DFT results

PBEsol gives ordered Mg0.375Zn0.625O [P3m1] (+3% shear deformation between [11-20] and [0001]) an electron band mass of 0.23 mₑ. PET-OMat-S (machine-learned potential) predicts that C1 Hf1 N2 Nb2 [C2] has an E − E(Immm ordering) of -16.95 meV per atom. PBEsol predicts that Cd3 S2 Se1 [C2/m] (ε_biax = -3.6% in the (001) plane) has a longest Se–X distance (X = first-shell neighbor) of 2.801 Å and a lattice strain Δd/d0 of the (001) planes of 3.392 %. HSE06@PBE gives Cd5 Mg1 S3 Se3 [P3m1] a calculated band gap Eg of 1.63 eV. BLYP gives As1 Br1 Na1 Y1 [R3m] (under 8 GPa) a V/N of 24.1 A^3/atom. r²SCAN predicts that Al3 C2 F1 [P-4m2] has a DOS within ~0.2 eV of EF of 0.130 states/eV per atom. optB88-vdW gives a freestanding sheet of Al1 Cd1 Ga1 S4 a DOS within ~0.2 eV of EF of 0.273 states/eV per atom. SevenNet-l3i5+D3(BJ) (machine-learned potential) gives yttrium platinum antimonide [F-43m] a B0 of 108 GPa. Stillinger-Weber (force field) gives Cd2HgSeTe2 [P3m1] a V/N of 31.8 A^3/atom. PBEsol gives TiO2(B) [C2/m] (+3.6% uniaxial strain along [010]) an electron band mass of 2.54 mₑ. Experiment gives unstrained TiO2 (anatase, I41/amd) an electron mass of 1 m_e (smallest effective mass, slightly oxygen-deficient). LDA gives Sc2AlN3 [C2/m] a V/N of 10.1 A^3/atom. PBE predicts that Rb2MnSe2 [Ibam] (+3.6% shear strain between [010] and [100]) has a largest atomic spin magnetic moment of 4.136 Bohr magnetons, a strain-induced change in total energy of 1.002 meV per atom and a σ_shear of 0.258 GPa. PET-MAD-S 1.6 (machine-learned potential) predicts that Li2MgCd [P63/mmc] has an elastic stiffness constant C44 of 1.87 GPa and a Poisson's ratio (Voigt–Reuss–Hill average) of 0.404. PET-OMAD-S (machine-learned potential) gives Cu1 Sb2 Si1 [P4/mmm] (under 4 GPa) a V/N of 18.6 A^3/atom. PBE predicts that Al1 Ga1 N3 Y1 [Cm] (-1.5% [001] uniaxial strain) has a longest N–X distance (X = first-shell neighbor) of 2.013 Å and an average strain perpendicular to the loading direction of 0.428 %. PBEsol gives ordered Ge0.5Si0.5O2 [R-3m] a calculated minimum direct band gap of 3.963 eV. PW91 gives Hg1 Se4 Si1 Zn1 [I-4] a V/N of 26.9 A^3/atom. PBEsol gives a freestanding sheet of Hf1 S8 Sn2 Ta1 a DOS within ~0.2 eV of EF of 0.140 states/eV per atom. PET-OMat-S (machine-learned potential) gives Al1 Hf1 [P-6m2] (same cell size and shape as TiAl) a frequency of the lowest Γ-point optical mode (negative values denote imaginary frequencies) of 211.1 cm-1. rev-vdW-DF2 gives C3 Ge2 Si3 Sn2 [P3m1] a DOS within ~0.2 eV of EF of 0.151 states/eV per atom. optB88-vdW gives AgZn [Pm-3m] (on the lattice of MnZn) a calculated band gap Eg of 0.00 eV. As measured, unstrained AgZn (phase not stated) has a band gap of 0 eV (metallic, no gap). TPSS gives ScTi3C4 [Cmmm] (+3% biaxial strain in the (010) plane, other dimensions held) a DOS within ~0.2 eV of EF of 0.285 states/eV per atom. HSE06 gives barium iron niobate [P4/mmm] (P4/mmm configuration, 33% heteroatomic pairs) (remark: not the ground state) a largest atomic spin magnetic moment of 4.234 Bohr magnetons. r²SCAN predicts that anhydrite (calcium sulfate) (remark: doubtful) has a harmonic average of the effective mass of holes over crystal directions of 3.556 mₑ.